Computed values

bare α-quartz SiO2(0001), closed by siloxane bridges
functional: r²SCAN on r²SCAN+rVV10 geometries
electronic dielectric constant (in the middle of a thin slab, along its normal): 2.4